Calculated properties

We ran r2SCAN on Ru3WNi2Cu2Al8 in Fmmm and found that its average DOS within approximately ±0.4 eV of the Fermi level is 0.475 states/eV per atom.
When a neutral Ti vacancy in TiTa2Fe3 in P4/mmm (24-atom cell) is calculated with r2SCAN+rVV10 (remark: doubtful), the average DOS within approximately ±0.4 eV of the Fermi level is 0.814 states/eV per atom, the spin polarization around the Fermi energy is 14.93 %, the net μ_spin per cell is 13.32 μ_B and the maximum site-projected spin moment is 2.046 μ_B.
When AgSbH6 in Fm-3m, #225 is calculated with HSE06, the average DOS within approximately ±0.4 eV of the Fermi level is 0.107 states/eV per atom.
We ran MS-B86bl on Ag2Cu in P3m1 and found that its average DOS within approximately ±0.4 eV of the Fermi level is 0.273 states/eV per atom.
When the Pt(Ir) defect in W3Mo3RuIr in R3, #146 (1 in 4) is calculated with PBEsol, the average DOS within approximately ±0.4 eV of the Fermi level is 1.006 states/eV per atom.
When the Nb(Ti) defect (site 1 of 2) in Ti2VMoC4 in R3m, #160 (1 in 8) is calculated with r2SCAN (remark: doubtful: the cells may differ in a second way, such as a distortion that only some of them made, so their differences needn't come from the stated change), the average DOS within approximately ±0.4 eV of the Fermi level is 0.333 states/eV per atom.
When the Va(Ca)^{×} defect in Ca2Rh in I4/mcm, #140 (24-atom cell) is calculated with PBEsol, the average DOS within approximately ±0.4 eV of the Fermi level is 0.626 states/eV per atom.
We ran TASK on a neutral Au vacancy in La4Pt3Au in Pm-3m (32-atom cell) and found that its average DOS within approximately ±0.4 eV of the Fermi level is 0.486 states/eV per atom.
When the Li(Ti) defect (next to 9 Pd and 5 Ti) in Ti3Pd5 in P4/mmm, #123 (1 in 12) is calculated with PBEsol, the average DOS within approximately ±0.4 eV of the Fermi level is 0.699 states/eV per atom.
We ran r2SCAN+rVV10 on Ti3SnC in Cmcm and found that its average DOS within approximately ±0.4 eV of the Fermi level is 0.636 states/eV per atom.
When the In(Sn) defect in SrLa2Sn2 in P4/mbm, #127 (1 in 12) is calculated with PBEsol, the average DOS within approximately ±0.4 eV of the Fermi level is 0.809 states/eV per atom.
When the Ga(Pb) defect in PbSi3 in P-4m2, #115 (1 in 8) is calculated with PBEsol, the average DOS within approximately ±0.4 eV of the Fermi level is 0.204 states/eV per atom.
When the Ca(Ta) defect (site 1 of 2) in 4Hb-TaS2 (1 in 12) is calculated with r2SCAN+rVV10+SOC, the average DOS within approximately ±0.4 eV of the Fermi level is 0.439 states/eV per atom.
When Ru7Rh2Pt in P-6m2, #187 is calculated with WC, the average DOS within approximately ±0.4 eV of the Fermi level is 0.996 states/eV per atom.
We ran HSE06 on the Si(Rh)^{×} defect in ScRhCuSi2 in I-4m2, #119 (25-atom cell) and found that its average DOS within approximately ±0.4 eV of the Fermi level is 0.349 states/eV per atom.
When the Zr(Hf)^{×} defect in Hf3Zr3NiSb2 in P31m, #157 (27-atom cell) is calculated with HSE06, the average DOS within approximately ±0.4 eV of the Fermi level is 0.486 states/eV per atom.
When the Va(Ir)^{×} defect (12-fold site) in YIr6Ge3Si in P-6m2, #187 (33-atom cell) is calculated with LDA, the average DOS within approximately ±0.4 eV of the Fermi level is 0.377 states/eV per atom.
We ran r2SCAN on the Va(Zn)^{×} defect (site 3 of 3) in Zn12In in C2/m, #12 (26-atom cell) and found that its average DOS within approximately ±0.4 eV of the Fermi level is 0.316 states/eV per atom.
When the C(i)^{×} defect in Hf3TaN4 in Pmm2, #25 (32-atom cell) is calculated with r2SCAN+D3(BJ), the average DOS within approximately ±0.4 eV of the Fermi level is 0.271 states/eV per atom.
We ran r2SCAN on Y3Ru2Ni in P4/mmm and found that its average DOS within approximately ±0.4 eV of the Fermi level is 0.485 states/eV per atom.
We ran r2SCAN+SOC on the Va(Sr)^{×} defect in Sr2Cu4GeAs3 in P-4m2, #115 (30-atom cell) and found that its average DOS within approximately ±0.4 eV of the Fermi level is 0.355 states/eV per atom.
When In in Im-3m, #229 is calculated with rSCAN, the average DOS within approximately ±0.4 eV of the Fermi level is 0.483 states/eV per atom.
When BaIrO3 in C2/c, #15 is calculated with optPBE-vdW, the average DOS within approximately ±0.4 eV of the Fermi level is 0.608 states/eV per atom.
We ran HSE12s on LaPd6Cu6 in C2/m, #12 and found that its average DOS within approximately ±0.4 eV of the Fermi level is 0.228 states/eV per atom.
We ran LDA on Be4B in P4/nmm, #129 and found that its average DOS within approximately ±0.4 eV of the Fermi level is 0.084 states/eV per atom.
When the Ag(Mg) defect (site 1 of 4) in Mg9In2Sn in P4/mmm, #123 (1 in 36) is calculated with PBEsol, the average DOS within approximately ±0.4 eV of the Fermi level is 0.394 states/eV per atom.
We ran PBEsol on the Va(Si)^{×} defect (site 1 of 5) in Ge6Si5C in Pm, #6 (72-atom cell) (remark: doubtful: a label or description may not fit the structure that was computed) and found that its average DOS within approximately ±0.4 eV of the Fermi level is 0.142 states/eV per atom.
We ran PBEsol on the Au(Rh) defect (site 1 of 3) in La2Rh4Ge3Si in P-4m2, #115 (1 in 16) and found that its average DOS within approximately ±0.4 eV of the Fermi level is 0.632 states/eV per atom.
We ran HISS on the Br(Te) defect in ZrTe2 in C2/m, #12 (1 in 24) and found that its average DOS within approximately ±0.4 eV of the Fermi level is 0.195 states/eV per atom.
When Co2AuSi4 in R-3m, #166 is calculated with r2SCAN, the average DOS within approximately ±0.4 eV of the Fermi level is 0.378 states/eV per atom.
We ran HSE06 on TaVPt2 in C2/m, #12 and found that its average DOS within approximately ±0.4 eV of the Fermi level is 0.584 states/eV per atom and its ΔE_mix vs. Pmma VPt and Pmma TaPt is -35.26 meV atom⁻¹.
We ran vdW-DF3-opt1 on La5ZnPb3 in P63/mcm and found that its average DOS within approximately ±0.4 eV of the Fermi level is 1.115 states/eV per atom.